HSE06 hybrid DFT run on Ba3Si2GeO9 [R-3m] finished: calculated band gap = 5.40 eV
HSE12 run on MgMn2F6 [R-3], (0001) surface, 10.1 Å film finished: calculated band gap = 5.91 eV
r2SCAN meta-GGA run on tetragonal Co4PtNi4(110) surface [I4/mmm], 10.6 Å thick film finished: calculated band gap = 0.00 eV
DFT-LDA run on tetragonal TaCuZn2(110) surface [P4mm], 7.9 Å thick film finished: calculated band gap = 0.00 eV
HSE06 hybrid DFT run on In4PAs3 [R-3m], (11-20) surface, 5.9 Å film finished: calculated band gap = 0.00 eV
HSE06 hybrid DFT run on tetragonal CaCo2B2N(100) surface [I4/mmm], 3.4 Å thick film finished: calculated band gap = 0.00 eV
r2SCAN+rVV10 run on tetragonal CsCuF3 [P4/mbm] finished: calculated band gap = 0.79 eV
HSE06 hybrid DFT run on tetragonal GeSc2Te4(100) surface [I-4m2], 5.8 Å thick film finished: calculated band gap = 1.29 eV
DFT (PBEsol) run on tetragonal Pt4Ag5(100) surface [I4/mmm], 8.5 Å thick film finished: calculated band gap = 0.00 eV
DFT-LDA run on cubic tellurium(001) surface [Pm-3m], 16.2 Å thick film finished: calculated band gap = 0.00 eV [expt.: bulk Te (phase not stated): band gap = 0.34 eV (4.2 K)]
DFT (PBEsol) run on WMoCrC3 [P3m1], (11-20) surface, 7.1 Å film finished: calculated band gap = 0.00 eV
WC run on hexagonal KLiS [P63/mmc] finished: calculated band gap = 2.66 eV
HSE06+D3 run on monoclinic HfZrSe3Te [C2/m] finished: calculated band gap = 0.39 eV
WC run on delafossite silver indium oxide finished: calculated band gap = 0.25 eV [expt.: band gap = 1.92 eV (α, delafossite)]
r2SCAN meta-GGA run on monoclinic Sr4SSe3 [P2/c] finished: calculated band gap = 2.70 eV
HSE06 hybrid DFT run on orthorhombic Ag2InGa2Sn3 [C222] (remark: doubtful: it relaxed to a cell whose proportions differ from the given one's by over 8%) finished: calculated band gap = 0.00 eV
HSE06 hybrid DFT run on Y2BiCu3O6 [C2/m] finished: calculated band gap = 3.69 eV
r2SCAN meta-GGA run on trigonal SrNiTeO6(11-20) surface [P312], 10.0 Å thick film (remark: doubtful: the cells may be in different spin or electronic states, so their differences needn't come from the stated change) finished: calculated band gap = 0.44 eV
HSE12s run on tetragonal RhPt(110) surface [I41/amd], 8.2 Å thick film finished: calculated band gap = 0.00 eV
r2SCAN meta-GGA run on orthorhombic Fe2RuSn3 [Imma] finished: calculated band gap = 0.00 eV
HSE06 hybrid DFT run on La3AlO [Cmcm], (100) surface, 5.7 Å film finished: calculated band gap = 0.00 eV
HISS run on monoclinic barium azide(010) surface [P21/m], 10.8 Å thick film finished: calculated band gap = 5.49 eV
HSE06 hybrid DFT run on orthorhombic K3F2Br [Immm] finished: calculated band gap = 5.84 eV
DFT (PBEsol) run on tetragonal Y2CoAg [P4/mmm] finished: calculated band gap = 0.00 eV